{"formula": "ordered Ga0.75Al0.25As(010) surface", "sg": "Cm", "case": "film thickness 10.2 Å", "xc": "PBE+D3(BJ)", "ionization potential [eV]": 5.21}
{"formula": "β-lutetium pyrosilicate(110) surface", "case": "film thickness 5.3 Å", "xc": "PBE", "ionization potential [eV]": 6.41}
{"formula": "SbAsN2", "case": "nanosheet", "xc": "SCAN", "ionization potential [eV]": 5.09}
{"formula": "Cd2ZnTe3(11-20) surface", "sg": "P3m1", "case": "film thickness 4.6 Å", "xc": "HSE06@PBE", "ionization potential [eV]": 5.90}
{"formula": "galena (PbS)", "sg": "Fm-3m", "case": "(001) surface, 14.8 Å film", "xc": "HSE06@PBE", "ionization potential [eV]": 4.61, "observed": "PbS (Fm-3m): ionisation energy 5 eV (photoemission threshold)"}
{"formula": "potassium chloride", "case": "(110)-oriented film, t ≈ 9 Å, outermost K atoms replaced with Rb", "xc": "r2SCAN", "ionization potential [eV]": 5.91}
{"formula": "ordered WS1.5Se0.5", "sg": "Pm", "case": "nanosheet, 2 ML", "xc": "LDA", "remark": "doubtful", "ionization potential [eV]": 5.45}
{"formula": "InGaS3(11-20) surface", "sg": "R3c", "case": "film thickness 6.4 Å", "xc": "PBEsol+D3(BJ)", "ionization potential [eV]": 5.99}
{"formula": "GeCr2SiSe6", "sg": "R3", "case": "nanosheet, 2 ML", "xc": "rVV10", "ionization potential [eV]": 5.67}
{"formula": "rock-salt PbSe", "sg": "Fm-3m", "case": "(001) surface, 12.2 Å film", "xc": "PBEsol", "ionization potential [eV]": 4.46}
{"formula": "ordered GaP0.2As0.8(11-20) surface", "sg": "R3m", "case": "film thickness 4.0 Å", "xc": "LDA", "ionization potential [eV]": 5.39}
{"formula": "ilmenite-type sodium bismuthate(V)", "case": "(11-20) facet, film thickness 5.6 Å", "xc": "r2SCAN", "ionization potential [eV]": 6.90}
{"formula": "bismuth oxytelluride(100) surface", "sg": "I4/mmm", "case": "film thickness 7.9 Å", "xc": "PBE", "ionization potential [eV]": 4.06}
{"formula": "MgZnSe2", "sg": "P63mc", "case": "(10-10) surface, 10.8 Å film", "xc": "PBE", "ionization potential [eV]": 5.78}
{"formula": "AlBN2", "case": "nanosheet", "xc": "HSE06", "ionization potential [eV]": 6.16}
{"formula": "BiSbTe3", "sg": "R3m", "case": "nanosheet, 2 ML", "xc": "r2SCAN+D4", "remark": "doubtful", "ionization potential [eV]": 4.95}